Computed values

AlRu₂Mo (Fm3̄m) / DFT (PBEsol) / density of states within about 0.2 eV of the Fermi level: 0.906 states/eV per atom / mean Fermi velocity: 2.546 10⁵ m/s / shear modulus (Hill average): 96.18 GPa / Young's modulus (Hill average): 257.4 GPa / elastic constant C11: 358.5 GPa / elastic constant C12: 218.2 GPa
PdAuInSb (P3m1) / DFT (PBE) / formation energy: -0.32 eV/atom